{"formula": "GaN", "case": "iron–fluorine defect pair (Fe_Ga–F_i), charge -1, spin 5/2, about Cs symmetry, nucleus: N with 3 Ga at 1.94 to 1.95 Å and 1 Fe at 1.98 Å, 1.98 Å from the atom with the most spin", "xc": "HSE06", "¹⁴N principal hyperfine coupling constant (smallest in magnitude) [MHz]": 3.64, "¹⁴N principal hyperfine coupling constant (middle by magnitude) [MHz]": 3.75, "¹⁴N hyperfine A-tensor eigenvalue with the largest absolute value [MHz]": 5.80, "part of the ¹⁴N hyperfine constant a_iso due to core-electron spin polarization [MHz]": -1.13}
{"formula": "AlN", "case": "germanium–nitrogen defect pair (Ge_Al–N_i), charge +1, spin 1/2, about Cs symmetry, nucleus: N with 4 Al at 1.85 to 1.91 Å, 3.64 Å from the atom with the most spin, mean of 2 alike", "xc": "HSE06", "¹⁴N principal hyperfine coupling constant (smallest in magnitude) [MHz]": 2.42, "¹⁴N principal hyperfine coupling constant (middle by magnitude) [MHz]": 2.45, "¹⁴N hyperfine A-tensor eigenvalue with the largest absolute value [MHz]": 6.90, "part of the ¹⁴N hyperfine constant a_iso due to core-electron spin polarization [MHz]": -1.30}
{"formula": "β-Si3N4", "case": "hafnium–vacancy defect pair (Hf_Si–Va_N), charge 0, spin 1/2, on the N site with 3 Si at a mean 1.73 Å, about Cs symmetry, nucleus: N with 3 Si at 1.72 to 1.73 Å, 3.82 Å from the atom with the most spin, mean of 2 alike", "xc": "HSE06", "¹⁴N principal hyperfine coupling constant (smallest in magnitude) [MHz]": 3.55, "¹⁴N principal hyperfine coupling constant (middle by magnitude) [MHz]": 3.64, "¹⁴N hyperfine A-tensor eigenvalue with the largest absolute value [MHz]": 6.16, "part of the ¹⁴N hyperfine constant a_iso due to core-electron spin polarization [MHz]": -0.61}
{"formula": "MgO", "case": "boron–nitrogen defect pair (B_Mg–N_O), charge +1, spin 1/2, about Cs symmetry, nucleus: N with 1 B at 1.44 Å and 5 Mg at 2.23 to 2.50 Å, part of the defect and with the most spin", "xc": "HSE06", "remark": "this charge is never the stable one", "¹⁴N principal hyperfine coupling constant (smallest in magnitude) [MHz]": -16.4, "¹⁴N principal hyperfine coupling constant (middle by magnitude) [MHz]": -18.1, "¹⁴N hyperfine A-tensor eigenvalue with the largest absolute value [MHz]": 92.0, "part of the ¹⁴N hyperfine constant a_iso due to core-electron spin polarization [MHz]": -36.2}
{"formula": "h-BN", "case": "oxygen–vacancy defect pair (O_N–Va_B), at the measured lattice, charge 0, spin 1, about C2v symmetry, nucleus: N with 3 B at 1.44 to 1.45 Å, 2.37 Å from the atom with the most spin, mean of 2 alike", "xc": "HSE06", "¹⁴N principal hyperfine coupling constant (smallest in magnitude) [MHz]": 5.46, "¹⁴N principal hyperfine coupling constant (middle by magnitude) [MHz]": 5.46, "¹⁴N hyperfine A-tensor eigenvalue with the largest absolute value [MHz]": 9.70, "part of the ¹⁴N hyperfine constant a_iso due to core-electron spin polarization [MHz]": -1.17}
{"formula": "monoclinic ZrO2", "sg": "P21/c", "case": "Cl on O's site next to N on O's site, charge +1, spin 1/2, on the O site with 3 Zr at a mean 2.09 Å and the O site with 3 Zr at a mean 2.09 Å, about C1 symmetry, nucleus: N with 3 Zr at 2.16 to 2.23 Å, part of the defect and with the most spin", "xc": "HSE06", "remark": "this charge is never the stable one", "¹⁴N principal hyperfine coupling constant (smallest in magnitude) [MHz]": -18.2, "¹⁴N principal hyperfine coupling constant (middle by magnitude) [MHz]": -18.9, "¹⁴N hyperfine A-tensor eigenvalue with the largest absolute value [MHz]": 91.0, "part of the ¹⁴N hyperfine constant a_iso due to core-electron spin polarization [MHz]": -37.4}
{"formula": "monoclinic HfO2", "sg": "P21/c, no. 14", "case": "silicon–nitrogen defect pair (Si_Hf–N_i), charge +2, spin 1/2, about C1 symmetry, nucleus: N with 2 O at 1.30 to 1.32 Å and 1 Si at 1.78 Å, part of the defect and with the most spin", "xc": "HSE06", "¹⁴N principal hyperfine coupling constant (smallest in magnitude) [MHz]": 2.74, "¹⁴N principal hyperfine coupling constant (middle by magnitude) [MHz]": 3.18, "¹⁴N hyperfine A-tensor eigenvalue with the largest absolute value [MHz]": 115, "part of the ¹⁴N hyperfine constant a_iso due to core-electron spin polarization [MHz]": -37.2}
{"formula": "Si2N2O", "sg": "Cmc21, no. 36", "case": "boron–fluorine defect pair (B_Si–F_O), charge -1, spin 1/2, about C1 symmetry, nucleus: N with 3 Si at 1.70 to 1.80 Å, 1.8 Å from the atom with the most spin", "xc": "HSE06", "remark": "this charge is never the stable one", "¹⁴N principal hyperfine coupling constant (smallest in magnitude) [MHz]": 5.40, "¹⁴N principal hyperfine coupling constant (middle by magnitude) [MHz]": 5.48, "¹⁴N hyperfine A-tensor eigenvalue with the largest absolute value [MHz]": 7.62, "part of the ¹⁴N hyperfine constant a_iso due to core-electron spin polarization [MHz]": -0.40}